crystal  space group  theory  remark  result
orthorhombic NaCuSe  Cmcm  HSE06  -  theoretical minimum direct energy gap 3.165 eV
orthorhombic Sr₂Au₃Ga  Pmm2  OFR2  -  volume per atom 24.5 Å³ per atom
trigonal SrRhO₆I  P312  LDA  doubtful: it includes the strain energy of another functional's geometry  ΔHf -1.61 eV/atom
orthorhombic VMoNbC₃  Imm2  PBEsol  -  volume per atom 10.0 Å³ per atom